DFT results

Crystal & Space group & System & Method & Remark & Result \\
\hline
monoclinic HfO2 & P21/c & Mg on Hf's site next to Sc on Hf's site, in its lowest form at each charge & HSE06 & its two charges lie on unlike sites or axes; not checked against measurements & transition level above valence band (0/-1) 1.01 eV; pressure coefficient of the transition level's height above the valence band (0/-1) -8 meV/GPa; pressure coefficient of the transition level's depth below the conduction band (0/-1) 8 meV/GPa \\
ordered Mg₀.₂₅Zn₀.₇₅Se & P4̄3m, cubic & Ge_Zn center, atomically ordered alloy & HSE06 & a charge may not be stable; the host's gap may be too narrow & transition level above valence band (+2/+1) 1.20 eV; transition level below conduction band (+2/+1) 1.44 eV; transition level above valence band (+1/0) 1.39 eV; transition level below conduction band (+1/0) 1.25 eV \\
zincblende GaAs & - & Sn_Ga–Va_As complex, spin-polarized, total moment 1 μB at charge state +1 and 0 μB at charge state 0, not the lowest-energy structure but a metastable one at charge state +1 & DD-r²SCAN & one charge is never the lowest (negative U) & transition level above valence band (+1/0) 0.51 eV; transition level below conduction band (+1/0) 0.84 eV \\
ordered Hf₀.₅Zr₀.₅O₂ & Pc, monoclinic & F_O–Sr_Hf complex, ordered alloy, ground-state structure in each charge state & r2SCAN & one charge would lose its carrier to a band; not checked against measurements & transition level above valence band (-1/-3) 4.61 eV; pressure coefficient of the transition level's height above the valence band (-1/-3) 9 meV/GPa; pressure coefficient of the transition level's depth below the conduction band (-1/-3) 4 meV/GPa \\
ZrSiO₄ & I4₁/amd, tetragonal & Zn_Si center & r²SCAN with HSE06 band edges + a polaron self-interaction correction & may be too deep; the host's gap may be too narrow; the carriers probably lie mostly on the host's atoms & transition level above valence band (-1/-2) 2.04 eV; transition level below conduction band (-1/-2) 4.41 eV \\
MgZn7Se8 & F-43m & Ti on Zn's site, an ordered alloy, on the 4b site with 4 Se neighbours at a mean 2.47 Å & r²SCAN with HSE06 band edges & less sure for a partly filled d or f shell; the host's gap may be too narrow; this method missed its lab check & transition level above valence band (+2/+1) 0.71 eV; transition level below conduction band (+2/+1) 1.79 eV; transition level above valence band (+1/0) 1.53 eV; transition level below conduction band (+1/0) 0.97 eV \\
fluorite CaF₂ & - & Re_Ca center & HSE06 & spin-orbit coupling matters here, and is left out; less sure for a partly filled d or f shell; the host's gap may be too narrow & transition level above valence band (-2/-3) 9.04 eV; transition level below conduction band (-2/-3) 0.40 eV \\
diamond cubic Si & - & Bi_Si–Te_Si complex, net magnetization 0 μB (q = +3), 1 μB (q = +2) & HISS & one charge is never the lowest (negative U); the pair isn't bound at some charges; this method missed its lab check & transition level above valence band (+3/+2) 0.31 eV; transition level below conduction band (+3/+2) 1.11 eV \\
wurtzite GaN & P63mc & B on Ga's site next to Mg on Ga's site, in its lowest form at each charge & r2SCAN & not checked against measurements & transition level above valence band (0/-1) 0.17 eV; pressure coefficient of the transition level's height above the valence band (0/-1) -40 meV/GPa; pressure coefficient of the transition level's depth below the conduction band (0/-1) 76 meV/GPa \\
4H-SiC & - & Mg_Si–Va_Si complex, on two quasi-cubic Si lattice sites, total spin moment 0 μB in the 0 charge state and 1 μB in the -1 charge state, a metastable rather than ground state in the -1 charge state & DD-r²SCAN & the same atoms are lower as another defect; the spin is unsure; may be a broken-symmetry spin state & transition level above valence band (0/-1) 1.84 eV; transition level below conduction band (0/-1) 1.66 eV \\
cuprite (Cu₂O) & - & Na_Cu–Zn_Cu complex, most stable configuration of each charge state & HSE06 & its two charges lie on unlike sites or axes; not checked against measurements & transition level above valence band (+1/0) 1.45 eV; pressure coefficient of the transition level's height above the valence band (+1/0) -8 meV/GPa; pressure coefficient of the transition level's depth below the conduction band (+1/0) 32 meV/GPa \\
wurtzite AlN & - & Li_Al–Li_Al complex, most stable configuration of each charge state & r2SCAN & the pair may not be bound; not checked against measurements & transition level above valence band (-2/-3) 1.72 eV; pressure coefficient of the transition level's height above the valence band (-2/-3) 4 meV/GPa; pressure coefficient of the transition level's depth below the conduction band (-2/-3) 38 meV/GPa \\
ordered AlSb₀.₅As₀.₅ & P4̄m2, tetragonal & Pd_Al center, atomically ordered alloy & r²SCAN+rVV10 with HSE06 band edges & spin-orbit coupling matters here, and is left out; less sure for a partly filled d or f shell & transition level above valence band (+1/0) 0.39 eV; transition level below conduction band (+1/0) 0.95 eV; transition level above valence band (0/-1) 0.86 eV; transition level below conduction band (0/-1) 0.47 eV \\
substrate-free 1L 2H-MoS₂ with one C adatom & - & - & dielectric-dependent range-separated hybrid r²SCAN & at one charge the adatom has sunk in, nearly as a split interstitial; the same atoms are lower as another defect; such values missed their lab check & transition level above valence band (+1/0) 1.07 eV; transition level below conduction band (+1/0) 1.69 eV; transition level relative to the vacuum level (+1/0) -5.59 eV \\
cubic diamond (C) & - & Mn on C's site, net spin 2 μB at charge +1 and 1 μB at charge 0 & DD-r²SCAN & - & transition level above valence band (+1/0) 1.63 eV; transition level below conduction band (+1/0) 3.96 eV \\